First-principles data

Formula & System & Method & Remark & Lowest principal static permittivity & Middle principal static permittivity & Highest principal static permittivity \\
\hline
(111)-oriented CaTiO3/CaHfO3 perovskite superlattice & (m, n) = (3, 1) cation planes, relaxed to stress σ = 0, SG P21/c, pc axes a ≤ b ≤ c, single domain, T = 0 K, const. strain & LDA & the same calculation in r2SCAN+rVV10 missed its lab check; r2SCAN+rVV10 overestimates undoped CaTiO3's permittivity & 76.8 & 89.3 & 92.1 \\
a (001) superlattice of anatase TiO2 and HfO2 & 2 and 1 cation planes in turn, stress-free, space group C2/c, the ideal anatase cell's axes a ≤ b, single domain at 0 K and fixed strain & r2SCAN+rVV10 with PBEsol's Born charges and ε∞ & this method missed its lab check & 18.4 & 44.6 & 50.0 \\
perovskite SrTiO3 with 2 Sr replaced by Nd and 2 Ti by Al in a supercell of 8 formula units & one quasi-random cell, stress-free, space group Amm2, pseudocubic axes a ≤ b ≤ c, single domain at 0 K and fixed strain & LDA & the same calculation in r2SCAN+rVV10 missed its lab check; functionals disagree on whether it's polar; the cell is polar, so this may be a frozen ferroelectric's response; omits the quantum motion that keeps real SrTiO3 non-polar & 73.3 & 124 & 267 \\
Pb-substituted perovskite BaTiO3 (2 Pb on Ba sites per 8 formula units) & a single quasirandom cell relaxed at zero stress, Cm, a ≤ b ≤ c in the pseudocubic frame, one domain at 0 K, clamped strain & GGA-PBEsol & the same calculation in r2SCAN+rVV10 missed its lab check; the cell is polar, so this may be a frozen ferroelectric's response & 34.8 & 143 & 183 \\
perovskite BaTiO3 with 1 La for Ba and 1 Al for Ti in 8 formula units & one quasi-random cell, stress-free, space group R3m, pseudocubic axes a ≤ b ≤ c, single domain at 0 K and fixed strain & r2SCAN+rVV10 with PBEsol's Born charges and ε∞ & this method missed its lab check; the cell is polar, so this may be a frozen ferroelectric's response & 58.5 & 109 & 109 \\
a (100) superlattice of anatase TiO2 and HfO2 & 2 and 2 cation planes in turn, stress-free, space group Pmna, the ideal anatase cell's axes, single domain at 0 K and fixed strain & LDA & the same calculation in r2SCAN+rVV10 missed its lab check; functionals give different space groups & 20.4 & 23.7 & 81.6 \\